Calculated properties

Compound	Functional	Remark	Result
NbSe₂(0001) on top of hexagonal MoTe₂(0001)	r²SCAN+rVV10 with HSE06 band edges	this method failed a lab check: a barrier's change between two metals on one substrate	n-type Schottky barrier 0.987 eV; p-type Schottky barrier 0.222 eV
Ir/AlGaAs₂(001) interface	r²SCAN with HSE06 band edges	this method failed a lab check: a barrier's change between two contacts on one III–V crystal; this method failed a lab check: a barrier's change between two nitrides or other such compounds on Si or Ge	n-type Schottky barrier 0.977 eV; p-type Schottky barrier 0.762 eV
SmRh(110)/Te₂O₅(101̄), fit 3	r²SCAN+rVV10	this method failed a lab check: work of separation	work of interfacial separation 4.10 J/m2
TaN/CdZnTe₂(001) interface	r²SCAN with HSE06 band edges	this method failed a lab check: a barrier's change between two contacts on one III–V crystal; this method failed a lab check: a barrier's change between two nitrides or other such compounds on Si or Ge	n-type Schottky barrier 0.630 eV; p-type Schottky barrier 0.847 eV